Simulation summary

Compound & Space group & Case & Functional & Remark & ¹⁷⁷Hf Fermi contact hyperfine interaction [MHz] & ¹⁷⁷Hf anisotropic hyperfine parameter b (A∥ = a + 2b) [MHz] \\
\hline
monoclinic HfO2 & P21/c & interstitial B, charge 0, spin 1/2, about C1 symmetry, nucleus: Hf with 7 O at 2.04 to 2.24 Å, 3.22 Å from the atom with the most spin & PBEsol on HSE06 geometries & hardly checked against measurements for such a metal; this charge is never the stable one; the orbital term is left out, and may be large; the isotropic part lacks core polarization & 24.0 & 1.09 \\